We ran DFT-HSE06 on N-site B in tantalum(V) nitride (Cmcm, no. 63) (4c site, 4-fold coordinated by tantalum, average site–Ta distance 2.14 Å) (remark: a charge may not be stable) and found that its transition level above valence band (+5/+4) is 1.36 eV and its transition level below conduction band (+5/+4) is 0.91 eV.
We ran HSE06 on r2SCAN geometries on an O atom (bonded to 2 In and 1 Ga; 2.95 Å from the defect) at interstitial H (charge +1; as a hydroxyl; nearest metals In at 2.6 Å, Ga at 2.6 Å, In at 2.7 Å, In at 2.8 Å and In at 3.5 Å) in amorphous InGaO_x (In/Ga = 2/1) (remark: such values missed their lab check; a learned potential made the glass) and found that its quadrupole coupling C_Q of ¹⁷O is 5.14 MHz.
When the gas-phase dissociative electron attachment e⁻ + P(NH2)(OtBu)2 → P(NH2)(OtBu)⁻ + OtBu is calculated with PBE0-D3(BJ)//ωB97X-D3(BJ) (remark: not checked against measurements), the thermochemical threshold energy at 0 K is 3.24 eV.
When the etch step (*O)SiF3 + HF(g) → *OH + SiF4(g) (HF breaking the last Si-O back bond; once the site has reacted with 3 HF) on α-quartz SiO2(0001), fully dehydroxylated, Si–O–Si bridged (simulation cell of 1.44 nm²) is calculated with r2SCAN+rVV10 (remark: not checked against measurements), the adsorption energy before reaction (negative if bound) is -0.31 eV, the reaction energy (from the separated reactants to the separated products) is -0.21 eV, the reaction energy (from the separated reactants to the separated products, at the best site found) is -0.28 eV, the reaction energy (from the separated reactants to the adsorbed products, before desorption) is -0.53 eV and the desorption energy of the gaseous product is 0.32 eV.